SevenNet-l3i5 (machine-learned potential) gives C1 Ge1 Si2 in Cm (remark: doubtful: it relaxed to a cell whose proportions differ from the given one's by over 8%) a V/N of 15.4 Å3/atom.
B3LYP gives TiHf3O8 in Cmmm a calculated band gap of 4.48 eV.
r²SCAN gives Hf1 Mo1 O8 Ti2 in Imm2 a V/N of 11.2 Å3/atom.
optB86b-vdW gives 1T-HfSe2 in P-3m1 (at 4 GPa) a lowest zone-center optical phonon frequency (negative if imaginary) of 104.2 cm⁻¹.
PET-OMat-S (machine-learned potential) predicts that InGa5P3As3 in Cm (-1.5% biaxial strain in the (001) plane) has a strain energy of 4.088 meV per atom and a mean in-plane stress (negative in compression) of -1.932 GPa.
GGA-PBEsol predicts that ordered Cd0.25Mg0.75S0.25Se0.75 in R3m has a lowest zone-center optical phonon frequency (negative if imaginary) of 58.70 cm⁻¹, a mean high-frequency relative permittivity of 5.124, an orientationally averaged refractive index in the long-wavelength limit of 2.264 and a ne − no of -0.019.
GGA-PBE gives Bi4 Sn1 in I4/mmm an E_f of 0.12 eV atom⁻¹.
GGA-PBEsol gives rhombohedral double perovskite Ba2BiTaO6 (-1% biaxial strain in the (0001) plane) a strain energy of 2.267 meV per atom and a mean in-plane stress (negative in compression) of -2.317 GPa.
GGA-PBE gives manganese distannide in I4/mcm (+1% uniaxial strain along [100], other dimensions held) an average distance from each atom to its closest neighbor of 2.782 Å, a d_min(Sn–first shell) of 2.823 Å and a longest Sn bond length in the first coordination shell of 3.529 Å.
MACE-MPA-0 (machine-learned potential) gives Fe1 Mn1 Ni4 Pt2 in C2/m a bulk modulus B of 208 GPa.
r²SCAN predicts that O2 Se1 Sr1 W1 in P4/mmm has a D(E) averaged from about 0.2 eV below to about 0.2 eV above EF of 0.515 states/eV per atom.
optB88-vdW predicts that Ge1 Sc4 Te7 in P-3m1 has a calculated Eg (direct) of 1.071 eV.
GGA-PBEsol gives In4TeSeS2 in Pm (-0.75% biaxial strain in the (001) plane) a unit cell dimension a of 4.567 Å, a b of 4.081 Å, a unit-cell edge length c of 11.02 Å, a mass density of 5.904 g cm⁻³, an average distance from each atom to its closest neighbor of 2.602 Å and a d_min(Te–first shell) of 2.818 Å.
GGA-PBEsol predicts that yttrium orthoscandate in P3m1 (on the lattice of LaScO3) has a hole effective mass mh* harmonically averaged over directions of 1.035 m0.
SevenNet-0 (machine-learned potential) predicts that Cr1 Fe1 Nb2 in P4/mmm has an elastic modulus C11 of 345.6 GPa, an elastic modulus C12 of 160.0 GPa, an elastic modulus C13 of 161.4 GPa, an elastic modulus C33 of 334.4 GPa and an elastic modulus C44 of -34.91 GPa.
GGA-PBEsol gives Na2MgF4 in I4/mmm a V/N of 12.6 Å3/atom.